Simulation summary

C12H18 [R-3] was studied in r2SCAN+rVV10, where its atomic volume equals 7.6 Å3/atom.
Ba₅Ag [P4/mmm] was studied in r2SCAN meta-GGA, where its atomic volume equals 54.9 Å3/atom.
Zn₃Ta₁₄S₂₄ [P1] was studied in r2SCAN meta-GGA, where its atomic volume equals 18.2 Å3/atom.
Within r2SCAN meta-GGA, V13Fe3 [Amm2] is found to have an atomic volume of 12.7 Å3/atom.